Calculated properties

Task: estimate the r2SCAN-D4//ωB97X-D3(BJ) result for the gas-phase ion-pair formation e⁻ + PH(NHMe)2 → PH(NHMe)⁻ + NHMe⁺ (rearranged) + e⁻ (remark: not checked against measurements).
Answer: thermochemical onset at 0 K 8.48 eV

Q: What does CCSD(T)//ωB97X-D3(BJ) give for the gas-phase ion-pair formation e⁻ + SiMe(OSiH3) → SiMe⁺ + SiH3O⁻ + e⁻ (remark: not checked against measurements)?
A: The thermochemical onset at 0 K is 9.20 eV.